First-principles data

O6 Pt2 Ti1 [Pnnm]
functional: r2SCAN+U, quasi-harmonic to first order
average linear thermal expansion coefficient at 300 K (r2SCAN+U): 5.6 10⁻⁶/K
mean linear thermal expansion coefficient from 300 to 1000 K calculated with r2SCAN+U: 7.0 10⁻⁶/K
average Grüneisen parameter at 300 K (r2SCAN+U): 1.37
isochoric thermal pressure coefficient γ_V at 300 K from r2SCAN with a Hubbard U correction: 3.78 MPa/K